First-principles data

clean NiAl(110) slab, surface Al atom (bonded to 6 Ni and 3 Al, and to N of the adsorbate; 0.2 Å above the adsorbate-free surface's top heavy atom) beside intact adsorbed SiH2(NMe2)2, adsorbate coverage of 1.08 per nm² by PBEsol ΔSCF on r²SCAN+rVV10 geometries (remark: its lab check passed, but had no case like this; its calibration, in a metal, may not carry over) -> Al 2p3/2 core-level binding energy relative to EF (calibrated against one experimental peak) 72.86 eV